Calculated properties

We ran r2SCAN+rVV10//rev-vdW-DF2 on the reaction CH3CH2OH* → CH3CH2O* + H* on Rh(111) precovered with 1.9 (Cp) per nm² (1.57 nm² cell) (remark: not checked against measurements; the slab's lower magnetic state isn't used) and found that its reaction energy for separately adsorbed reactants and products is -0.29 eV.
When *C2H6 → *C2H5 + *H over Ir(100) is calculated with optB88-vdW//rev-vdW-DF2 (remark: not checked against measurements), the reaction energy for separately adsorbed reactants and products is -0.35 eV.
We ran optB88-vdW//rev-vdW-DF2 on the reaction CH3N(CH3)CHCH* → CH3N(CH2)CHCH* + H* on Co/Si-terminated CoSi2(110) (remark: not checked against measurements) and found that its reaction energy for separately adsorbed reactants and products is 0.23 eV.
We ran r2SCAN+rVV10//rev-vdW-DF2 on SiHBr* → SiBr* + H* on the Si-terminated Mo5Si3(110) surface (remark: not checked against measurements) and found that its reaction energy for separately adsorbed reactants and products is -0.29 eV.
When the reaction In(CH3)3(g) → In(CH3)2* + CH3* (dissociative adsorption; the two halves go to the two atoms of one dimer) at whichever two nearby dimer atoms give the lowest path (bare Ge and bare Ge) on 2×1-reconstructed clean Ge(001) (2.56 nm² supercell) is calculated with r2SCAN+rVV10 (remark: not checked against measurements), the E(product) − E(separated reactants) is -2.45 eV and the reaction energy at the most stable site found, from separated reactants to product is -2.51 eV.
When the reaction Zr-O + H2S → Zr-SH + H-O of one molecule with one Zr-O bond in amorphous ZrO2 (at one 2.04 Å bond picked as typical, with the attacked Zr bonded to 6 O, and the leaving O to 3 Zr at angles of 106° and 142° to the bond) is calculated with r2SCAN+rVV10 (remark: this method missed its lab check on reaction energies; a learned potential made the glass; other bonds change too; the search is unsure in glasses with a metal; the attacked bond doesn't fully break), the energy change on reaction, starting from the free gas and the gas-free glass (negative when favoured) is 1.49 eV.
We ran rev-vdW-DF2//r2SCAN+rVV10 on the reaction AsH2* → AsH* + H* (decomposition of an adsorbed fragment; the group's H moves to a surface P atom that is three or more bonds from its site, and its As atom bonds to a surface P atom that is three or more bonds from its site) at two bonded surface atoms (Ga-AsH2 and P-H) on GaP(110), otherwise clean (cell area 1.25 nm²) (remark: not checked against measurements) and found that its energy of reaction is 1.25 eV.
We ran r2SCAN+rVV10 on the reaction Hf-O + H2S → Hf-SH + H-O of one molecule with one Hf-O bond in a-HfO2 (reaction at one typical 2.28 Å bond, where the attacked Hf has 8 O ligands and the departing O binds 4 Hf at 90°, 97° and 100° to that bond) (remark: this method missed its lab check on reaction energies; a learned potential made the glass; other bonds change too; the search is unsure in glasses with a metal; the molecule falls apart with no barrier; includes a lasting rearrangement of the glass) and found that its energy change on reaction, starting from the free gas and the gas-free glass (negative when favoured) is 4.38 eV.
We ran RPBE//rev-vdW-DF2 on the reaction Ta(CH3O)4(NH2)* → Ta(CH3O)4* + NH2* on N-terminated ε-TaN(10-11) (remark: this method puts whole depositions too far uphill; a bond is so stretched that an adsorbate may be little more than its pieces) and found that its reaction energy for separately adsorbed reactants and products is -1.51 eV.
We ran optB88-vdW//rev-vdW-DF2 on the reaction SiH2Cl2* → SiHCl2* + H* on Ni/Si-terminated NiSi(111) precovered with 6.9 Cl per nm² (1.16 nm² cell) (remark: not checked against measurements; the layer rearranges into a higher form than its reference, and a lower one may exist) and found that its reaction energy for separately adsorbed reactants and products is 0.35 eV.
When the reaction PtO(MeCp)* → Pt(MeCp)* + O* on Pt(111) is calculated with RPBE//rev-vdW-DF2 (remark: this method puts whole depositions too far uphill; an adsorbate's ring lies on the surface, and has nearly left its metal), the reaction energy for separately adsorbed reactants and products is -1.09 eV.
We ran RPBE//rev-vdW-DF2 on the reaction Ti(N(CH3)2)3* → Ti(N(CH3)2)2* + N(CH3)2* on Si/Ti-terminated Ti5Si3(0001) (remark: this method puts whole depositions too far uphill; the program warned about an electronic state) and found that its reaction energy for separately adsorbed reactants and products is -0.08 eV.
We ran rev-vdW-DF2 on r2SCAN+rVV10 geometries on the reaction W-O + H2 → W-H + H-O of one molecule with one W-O bond in a-WO3 (representative 1.69 Å W–O bond, attacked W with 5 O neighbours, leaving O with 1 W neighbours) (remark: the same calculation in r2SCAN+rVV10 missed its lab check on reaction energies; a learned potential made the glass; its cells are open ones, with large voids; the search is unsure in glasses with a metal; reducing the cations instead may be far more favourable; the attacked bond doesn't fully break) and found that its energy change on reaction, starting from the free gas and the gas-free glass (negative when favoured) is 0.95 eV.
When the reaction AlI* → Al* + I* on Al-terminated Al3Ta(110) precovered with 17.2 Al per nm² (supercell area of 1.4 nm²) is calculated with RPBE//rev-vdW-DF2 (remark: this method puts whole depositions too far uphill), the reaction energy for separately adsorbed reactants and products is 0.30 eV.
We ran RPBE//r2SCAN+rVV10 on the reaction GeH4 → GeH3* + H* (dissociative adsorption) on clean Ta(110) (1.23 nm² supercell) (remark: not checked against measurements; other bonds change too) and found that its E(product) − E(separated reactants) is -3.47 eV.
When the reaction Ca-O + HF → Ca-F + H-O of one molecule with one Ca-O bond in a-CaMgSi2O6 (at one typical 2.43 Å bond of the attacked CaO7 unit, leaving-group O attached to 1 Si and 3 Ca, its other bonds at 105°, 110° and 117° to this one) is calculated with r2SCAN on r2SCAN+rVV10 geometries (remark: the same calculation in r2SCAN+rVV10 missed its lab check on reaction energies; a learned potential made the glass; other bonds change too; the search is unsure in glasses with a metal), the energy change on reaction, starting from the free gas and the gas-free glass (negative when favoured) is -0.07 eV.
When the reaction Si-C + H2S → Si-SH + H-C of one molecule with one Si-C bond in amorphous silicon oxycarbide with 9% C and no H (modelled as Si42C10O64) (at one 1.94 Å bond picked for a low transition state, with the attacked Si bonded to 3 O and 1 C, and the leaving C to 4 Si at angles of 106°, 110° and 114° to the bond) is calculated with rev-vdW-DF2 on r2SCAN+rVV10 geometries (remark: the same calculation in r2SCAN+rVV10 missed its lab check on reaction energies; the glass is a bond-switching model), the energy change on reaction, starting from the free gas and the gas-free glass (negative when favoured) is -0.04 eV.
We ran rev-vdW-DF2 on the reaction Ti(N(CH3)2)3Cp(NH)* → Ti(HN(CH3)2)(N(CH3)2)2CpN* on N/Ti-terminated TiN(100) (remark: this method puts whole depositions too far uphill) and found that its reaction energy for separately adsorbed reactants and products is 0.09 eV.
When MoF3(ads) → MoF2(ads) + F(ads) on tetragonal MoSi2(110) (Mo/Si termination) is calculated with RPBE//rev-vdW-DF2 (remark: this method puts whole depositions too far uphill), the reaction energy for separately adsorbed reactants and products is 0.19 eV.
We ran rev-vdW-DF2 on the reaction SiF4* → SiF3* + F* on Si-terminated IrSi(011) (axes b < a < c) precovered with 5.1 Cl per nm² (supercell area of 1.57 nm²) (remark: not checked against measurements) and found that its reaction energy for separately adsorbed reactants and products is 0.06 eV.
We ran RPBE//r2SCAN+rVV10 on the reaction N-H* + N-AlMe(OiPr)* → (N)2Al(OiPr)* + CH4 (later ligand exchange; following N-H* + AlMe2(OiPr) → N-AlMe(OiPr)* + CH4; the grafted Al is bonded to one N and two NH2 of the surface) on β-Si3N4(0001) with 6.0 NH2 and 6.0 NH per nm² (1.50 nm² cell) (remark: not checked against measurements; other bonds change too) and found that its reaction energy ΔE with the products at infinite separation is -0.96 eV, its energy change to the adsorbed products, before desorption is -0.81 eV and its desorption energy of the gaseous byproduct is -0.15 eV.
We ran RPBE//rev-vdW-DF2 on HCHO* → HCO* + H* on Ru(0001) already carrying 11.8 × 10¹⁴ F adatoms/cm² (supercell area of 1.02 nm²) (remark: not checked against measurements) and found that its reaction energy for separately adsorbed reactants and products is 1.15 eV.
We ran optB88-vdW//rev-vdW-DF2 on *Al(CH3)3 decomposition to *Al(CH3)2 + *CH3 over the Al-terminated (100) facet of RuAl already covered by 5.6 Cl adatoms per nm² (supercell area of 1.07 nm²) (remark: this method puts whole depositions too far uphill; the search may have missed a lower arrangement of the layer) and found that its reaction energy for separately adsorbed reactants and products is -0.22 eV.
We ran rev-vdW-DF2 on r2SCAN+rVV10 geometries on the reaction Ga-O + HBr → Ga-Br + H-O of one molecule with one Ga-O bond in a-Ga2O3 (one representative bond, d(Ga–O) = 1.84 Å, forming ∠Ga–O–Ga = 114° and 114°, attacked Ga bound to 4 O, leaving O to 3 Ga) (remark: the same calculation in r2SCAN+rVV10 missed its lab check on reaction energies; a learned potential made the glass; other bonds change too; the search is unsure in glasses with a metal; the molecule falls apart with no barrier; the attacked bond doesn't fully break; includes a lasting rearrangement of the glass) and found that its energy change on reaction, starting from the free gas and the gas-free glass (negative when favoured) is 1.44 eV.
We ran r2SCAN+rVV10 on the reaction Si-C + H2S → Si-SH + H-C of one molecule with one Si-C bond in hybrid organosilica glass (SiCOH) with CH2 substituted for one in four bridging oxygens (simulation cell Si32C16O48H32) (at one 1.9 Å Si–C linkage selected for a low-energy final state, target Si bonded to 1 O and 3 C, leaving C to 2 H and 2 Si, with Si–C–X angles of 108°, 109° and 117°) (remark: this method missed its lab check on reaction energies; the glass is a bond-switching model) and found that its energy change on reaction, starting from the free gas and the gas-free glass (negative when favoured) is -0.64 eV.
We ran rev-vdW-DF2 on r2SCAN+rVV10 geometries on the reaction Zn-O + CH3OH → Zn-OCH3 + H-O of one molecule with one Zn-O bond in amorphous InGaZnO4 (at one 1.97 Å bond picked for a low transition state, with the attacked Zn bonded to 4 O, and the leaving O to 2 Zn and 2 In at angles of 84°, 113° and 166° to the bond) (remark: the same calculation in r2SCAN+rVV10 missed its lab check on reaction energies; a learned potential made the glass; other bonds change too; the search is unsure in glasses with a metal) and found that its energy change on reaction, starting from the free gas and the gas-free glass (negative when favoured) is 0.91 eV.
We ran optB88-vdW//rev-vdW-DF2 on the reaction cyclo[CH2CH2CH2CH2CH]* → cyclo[CH2CH2CH2CHCH]* + H* on Al/Cu-terminated η2-CuAl(001) (axes b < c < a) (remark: not checked against measurements) and found that its reaction energy for separately adsorbed reactants and products is 0.06 eV.
We ran r2SCAN+rVV10//rev-vdW-DF2 on W(C2H4)Br* dissociation into WBr* and C2H4* on W(110) (remark: this method puts whole depositions too far uphill) and found that its reaction energy for separately adsorbed reactants and products is 0.30 eV.
When the surface step HCl_ads → Cl_ads + H_ads on Mo3Si(110) (Si-terminated) with 11.8 N per nm² preadsorbed (supercell area of 1.35 nm²) is calculated with optB88-vdW//rev-vdW-DF2 (remark: not checked against measurements; the surface itself rearranges; the layer rearranges into a lower form than its reference; an adsorbed state may be short-lived; the layer rearranges into a higher form than its reference, and a lower one may exist; the layer has a lower arrangement that the search missed; may include a further rebuilding of the surface), the reaction energy for separately adsorbed reactants and products is -3.16 eV.
We ran r2SCAN+rVV10//rev-vdW-DF2 on the reaction HfCp2Cl2* + SiCl3* → HfCp2Cl* + SiCl4* on Si-terminated HfSi(210) (axes b < c < a) (remark: this method puts whole depositions too far uphill) and found that its reaction energy for separately adsorbed reactants and products is 2.25 eV.
When the reaction La-O + HCl → La-Cl + H-O of one molecule with one La-O bond in a-La2O3 (search over bonds of this kind, lowest result) is calculated with PBE0-D3(BJ) on r2SCAN+rVV10 geometries (remark: the same calculation in r2SCAN+rVV10 missed its lab check on reaction energies; a learned potential made the glass; the search is unsure in glasses with a metal; the attacked bond doesn't fully break), the energy change on reaction, starting from the free gas and the gas-free glass (negative when favoured) is -3.01 eV.
When the reaction Al(N(CH3)2)2(Me-amd)* → Al(N(CH3)2)(Me-amd)* + N(CH3)2* on Al-terminated NiAl(100) (Me-amd: N,N'-dimethylacetamidinate) is calculated with RPBE//rev-vdW-DF2 (remark: this method puts whole depositions too far uphill), the reaction energy for separately adsorbed reactants and products is -0.12 eV.